Calculated properties

Crystal & Case & Method & Remark & Incorporation energy with respect to bulk Ge [eV] & Solution energy relative to an isolated Ge atom [eV] \\
\hline
added germanium atom in amorphous silicon oxycarbide with 9% C and no H & charge 0, mean over cells' lowest sites & r²SCAN+rVV10 on r²SCAN geometries & not checked against measurements; the glass is a bond-switching model & 1.42 & -2.64 \\